Formula  Symmetry  System  Theory  Result
SnAu₅  #216  -  r²SCAN  DOS within ~0.2 eV of EF 0.520 states/eV per atom
HfNi₂Ga  #225  -  LDA  DOS within ~0.2 eV of EF 0.683 states/eV per atom; avg. Fermi velocity vF 3.653 10⁵ m/s
WCSi  I4mm  -  PBE  DOS within ~0.2 eV of EF 0.609 states/eV per atom; avg. Fermi velocity vF 4.952 10⁵ m/s
YMg  #221  lattice fixed to that of YZn  PBEsol  DOS within ~0.2 eV of EF 0.961 states/eV per atom; avg. Fermi velocity vF 3.190 10⁵ m/s; intraband plasma frequency ωp (isotropic average) 3.749 eV; orientationally averaged ρλ figure of merit 12.54 10⁻¹⁶ Ω m²